Calculated properties

When the (100) surface of AlB2N2P [I-4m2] (7.4 Å film) is calculated with DFT-LDA (remark: doubtful: it includes the strain energy of another functional's geometry), the specific surface energy is 1.79 J/m².
We ran r²SCAN on the (100) surface of Mg2Y2Cu [Ibam] (9.5 Å film) and found that its specific surface energy is 1.15 J/m².
We ran EAM (force field) on the Au6Cu5Ni (001) surface [#71] (17.9-Å-thick slab) and found that its specific surface energy is 1.30 J/m².
We ran r²SCAN+D3(BJ)-ATM+SOC on the As2IrSc6 (10-10) surface [#189] (6.3-Å-thick slab) (remark: doubtful: it includes the strain energy of another functional's geometry) and found that its specific surface energy is 1.15 J/m².
When the CuFe2Zr3 (110) surface [#123] (4.4-Å-thick slab) is calculated with DFT-LDA (remark: doubtful: it includes the strain energy of another functional's geometry), the specific surface energy is 1.81 J/m².
When the ordered V2Ge0.5Si0.5N (11-20) surface [#187] (7.3-Å-thick slab) is calculated with HSE12s (remark: doubtful: it includes the strain energy of another functional's geometry), the specific surface energy is 1.90 J/m².
When the In2LaMgPd4 (11-20) surface [#166] (11.3-Å-thick slab) is calculated with HSEsol (remark: doubtful: it includes the strain energy of another functional's geometry), the specific surface energy is 1.19 J/m².
When the C3Nb4V2 (10-10) surface [#157] (4.6-Å-thick slab) is calculated with HSE (remark: doubtful: it includes the strain energy of another functional's geometry), the specific surface energy is 3.26 J/m².
We ran DFT-LDA on the (001) surface of Rb2SrSnTe4 [I-42m] (11.9 Å film) (remark: doubtful: it includes the strain energy of another functional's geometry) and found that its specific surface energy is 0.51 J/m².
We ran MACE-MPA-0 (machine-learned potential) on the Mo3Ta5 (110) surface [#123] (11.4-Å-thick slab) and found that its specific surface energy is 2.64 J/m².
When the BiCaClO2 (110) surface [#11] (10.2-Å-thick slab) is calculated with LAK (remark: doubtful: it includes the strain energy of another functional's geometry), the specific surface energy is 0.55 J/m².
We ran r²SCAN on the Al3Hf2Ir (10-10) surface [#194] (9.0-Å-thick slab) and found that its specific surface energy is 1.80 J/m².
We ran GGA-PBEsol on the Au4Cu (101) surface [#139] (8.5-Å-thick slab) and found that its specific surface energy is 1.33 J/m². Experiment gives Cu0.2Au0.8 (alloy) a mean surface energy of 1.14 J/m² (1123 K).
We ran HSE on the Sc3Se2Si (010) surface [#15] (11.4-Å-thick slab) (remark: doubtful: it includes the strain energy of another functional's geometry) and found that its specific surface energy is 1.58 J/m².
When the NiS4Zr2 (010) surface [#8] (7.3-Å-thick slab) is calculated with GGA-PBEsol, the specific surface energy is 0.99 J/m².
When the Cl6RbV (010) surface [#12] (17.2-Å-thick slab) is calculated with TM (remark: doubtful: it includes the strain energy of another functional's geometry), the specific surface energy is 0.09 J/m².